{"formula": "Ga-Zn-O in the amorphous phase (Ga:Zn at. ratio 5:1)", "case": "Ga atom (bonded to 5 O; 2.03 Å from the defect) at an O vacancy holding one H (charge +1; as H on metal; the missing O was bonded to 3 Ga; nearest metals Ga at 1.8 Å, Ga at 1.8 Å, Ga at 2.0 Å, Zn at 2.9 Å and Ga at 3.0 Å)", "xc": "r2SCAN", "remark": "not checked against measurements; a learned potential made the glass; without the cell's charged background, about 0.2 eV higher per unit of positive charge; with the core hole its sign may differ", "initial-state Ga 1s core-level binding energy shift relative to the Ga average in the defect-free film [eV]": 0.23, "initial-state ΔBE(Ga 1s) vs. the same atom without the defect [eV]": 0.38}